Formula & System & Functional & Remark & Result \\
\hline
N_O in a-InGaZnO$_{4}$ (cooling rate 270 K/ps) & host O site with Ga/Zn/Zn/In neighbours originally at 1.84/1.98/2.15/2.20 Å & DD-PBE0 & a learned potential made the glass; not checked against measurements, and a related check on crystals missed; a single hole may be bound too weakly; one site in one model & effective U of the defect 0.27 eV \\
missing Si atom near the interface of SiO$_{2}$ on the polar faces of 4H-SiC & 3.8 Å beneath the SiO$_{2}$-covered (000$\bar{1}$) C face of 4H-SiC, interface 2, site coordinated to 4 C & HISS & one site in one model; the defect moves or rebonds away from this site; the same calculation in HSE06 missed its lab check & Hubbard U of the defect level, U_eff, with q = +1 as the middle charge state 0.80 eV; Hubbard U of the defect level, U_eff, with q = 0 as the middle charge state -0.14 eV; Hubbard U of the defect level, U_eff, with q = -1 as the middle charge state 0.79 eV \\
SiO$_{2}$/Si(001) (model 4) & Si dangling bond (backed by three Si, a model of the Pb1 centre) near the interface, 0.8 Å from interface 2 on the Si side & r2SCAN & one site in one model; the same calculation in HSE06 failed its lab check & Hubbard U of the defect level, U_eff, with q = 0 as the middle charge state 1.08 eV \\